Compound; Symmetry; Case; Theory; Volume [Å³ per atom]
InHF2; #123; -; MS2; 16.3
GaAl2P3; #119; (100) biaxial strain, ε = +1%; MACE-MPA-0 (machine-learned potential); 21.1
Cd2ZnSeTe2; #44; -; DFT (PBE); 32.4
TaNbN2; #174; -; PET-MAD-S 1.6 (machine-learned potential); 11.5